Crystal & Symmetry & Theory & Result \\
\hline
Sr$_{6}$SnO$_{8}$ & Fm-3m & r²SCAN & one-dimensional rms displacement of Sr atoms at 0 K 0.040 Å; one-dimensional rms displacement of Sn atoms at 0 K 0.031 Å; one-dimensional rms displacement of O atoms at 0 K 0.058 Å \\
orthorhombic SmF$_{3}$ & - & r²SCAN & one-dimensional rms displacement of Sm atoms at 0 K 0.030 Å; one-dimensional rms displacement of F atoms at 0 K 0.060 Å \\